First-principles data

## Si2H6_ads → 2 SiH3_ads on Ru(0001) (initial acac coverage 2.5 nm⁻²), 1.59 nm² cell, acac: acetylacetonate
harmonic transition-state theory on rev-vdW-DF2 results
remark: this method missed its lab check on clean surfaces' barriers
log10 of the reverse rate constant in s⁻¹ at 300 °C, per site at unit coverages: 5.5

## surface reaction RhCl(PF3)2(ads) + Al(ads) → Rh(PF3)2(ads) + AlCl(ads) on Rh(211)
harmonic transition-state theory on rev-vdW-DF2 results
remark: this method missed its lab check on barriers; the barrier may be far too high, as the path may not begin at the reactant's lowest pose; the path may not begin at the reactant's pose; further bonds break past the saddle
log10 of the reverse rate constant in s⁻¹ at 300 °C, per site at unit coverages: 1.2

## reaction H2O2* → 2 OH* on Mo(110) precovered with 1.1 PhMe per nm², 1.75 nm² cell
harmonic transition-state theory on RPBE//rev-vdW-DF2 results
remark: a lower path, on which other bonds change too, may exist; no saddle, as the path falls straight to the products; may be too fast, as any rise to the separated fragments isn't counted; a reactant or product has no intact minimum
log10 of the reverse rate constant in s⁻¹ at 300 °C, per site at unit coverages: -26.8

## Si2H6* → SiH3SiH2* + H* step on Ni/Si-terminated NiSi(111) carrying 1.3 preadsorbed N,N'-diisopropylacetamidinate (iPr-amd) ligands per nm², 1.54 nm² cell, iPr-amd: N,N'-diisopropylacetamidinate
harmonic transition-state theory on optB88-vdW//rev-vdW-DF2 results
remark: the same calculation in rev-vdW-DF2 missed its lab check on clean surfaces' barriers; the layer rearranges into a higher form than its reference, and a lower one may exist; the barrier may be far too high, as the top wasn't joined to the reactant; no saddle, as the path falls straight to the products
log10 of the reverse rate constant in s⁻¹ at 300 °C, per site at unit coverages: -1.7

## reaction Ti(N(CH3)2)4* → Ti(N(CH3)2)3* + N(CH3)2* on Si/Ti-terminated C54-TiSi2(131) (axes a < b < c)
harmonic transition-state theory on RPBE//rev-vdW-DF2 results
remark: no saddle, as the path falls straight to the products
log10 of the reverse rate constant in s⁻¹ at 300 °C, per site at unit coverages: -8.6
log10 of the reactive uptake coefficient per gas-surface collision at T = 300 °C: -13.4

## Si2H6* dissociation to SiH3SiH2* + H* on the (111) face of Si-terminated CoSi2 carrying 3.6 CO per nm², 1.12 nm² cell
harmonic transition-state theory on r2SCAN+rVV10//rev-vdW-DF2 results
remark: the same calculation in rev-vdW-DF2 missed its lab check on clean surfaces' barriers; an adsorbed state may be short-lived
log10 of the reverse rate constant in s⁻¹ at 300 °C, per site at unit coverages: 2.6

## elementary step *Zn(C2H5)2 + *WO2Cl2 → *Zn(C2H5)2Cl + *WO2Cl on the W(110) surface
harmonic transition-state theory on r2SCAN+rVV10//rev-vdW-DF2 results
remark: the same calculation in rev-vdW-DF2 missed its lab check on barriers; a bond is so stretched that an adsorbate may be little more than its pieces; the path's real top is probably higher; only an estimate, as no saddle converged
log10 of the reverse rate constant in s⁻¹ at 300 °C, per site at unit coverages: 7.0